DFT results

| crystal | space group | case | functional | remark | result |
|---|---|---|---|---|---|
| IrSi | Pnma | dissolved La, rich limits set by the pure elements or spontaneous vacancies, ignoring other compounds | optB86b-vdW on r2SCAN geometries | the same calculation in r2SCAN missed its lab check; may not be converged with the cell's size; this route is in doubt | Ir-rich equilibrium activation enthalpy of diffusion via V_Si, with its most stable site as the zero of energy 1.82 eV; activation energy for Si-vacancy-mediated diffusion at equilibrium under Si-rich conditions, referenced to the most stable site 4.58 eV |
| TiSi2 | Cmcm | dissolved Co, rich limits set by the pure elements or spontaneous vacancies, ignoring other compounds | RPBE on r2SCAN geometries | the same calculation in r2SCAN missed its lab check | Ti-rich equilibrium activation enthalpy of diffusion via V_Si, with its most stable site as the zero of energy 1.31 eV; activation energy for Si-vacancy-mediated diffusion at equilibrium under Si-rich conditions, referenced to the most stable site 2.13 eV |
| RuSi | Pm-3m, No. 221 | Li solute, rich limits set by the pure elements or spontaneous vacancies, ignoring other compounds | RPBE on r2SCAN geometries | the same calculation in r2SCAN missed its lab check; may not be converged with the cell's size; this route is in doubt | Ru-rich equilibrium activation enthalpy of diffusion via V_Si, with its most stable site as the zero of energy 2.41 eV; activation energy for Si-vacancy-mediated diffusion at equilibrium under Si-rich conditions, referenced to the most stable site 2.88 eV |